With r²SCAN, we obtain for SrB2 in P6/mmm a density of 4.33 g/cm³, an energy above competing phases of 521 meV/atom, a cohesive energy of 4.60 eV/atom and a states at Fermi level of 0.49 per eV per atom.